Computed values

Ca8La8Co7PdNb8O48 (P1) | r2SCAN+U | modulus of rigidity (G): 64 GPa | elastic modulus: 168 GPa
Pb18MnTiO22 (I4) | HSE06+D3 | volume: 17.6 Å3/atom
Ca2Cu3O5 (Cmmm) | r2SCAN+rVV10 | modulus of rigidity (G): 57 GPa | elastic modulus: 150 GPa
NbIrGe (Pnma), interstitial C | DFT (r2SCAN) | binding energy of a single interstitial C atom: -1.92 eV | V(host + one C atom) − V(host): 6.4 Å^3 | total magnetic moment of the cell with one extra C atom relative to the pristine cell: 0.00 μB
ilmenite-type MnSnO3 (R-3) | r2SCAN+U | E_form: -1.98 eV/atom
Y8Rh5C12 (C2/m), (110) face | DFT (r2SCAN) | surface formation energy: 1.70 J/m²
Mg4Te3Se (P-43m) | a search for surface states (r2SCAN+rVV10) | theoretical extent of unoccupied surface states into the band gap: 0.00 eV | theoretical energy by which filled surface states extend into the bandgap: 0.10 eV | theoretical part of the energy gap Eg taken up by surface states: 0.10 eV
Fe7MoSe16 (R-3) | DFT (r2SCAN) | cohesive energy: 3.52 eV/atom
LiAg3Pt2O6 (C2/m) | hybrid DFT (HSE06) | net magnetization: 0.00 μ_B/atom
Cu3PSe4 (Pmn21) | r2SCAN+rVV10 | bulk modulus B0: 76 GPa
ZrNb3C4 (R-3m), (01-18) surface | DFT (r2SCAN) | energy of hydrogen adsorption with the regularized-restored SCAN (r²SCAN) functional: -0.07 eV | energy of nitrogen adsorption with the regularized-restored SCAN (r²SCAN) functional: -0.13 eV | difference in adsorption energies (H minus N) at the r²SCAN level: 0.06 eV
Sr3Sn4Sb (Cmc21), (110) face | r2SCAN+rVV10 | surface formation energy: 0.63 J/m²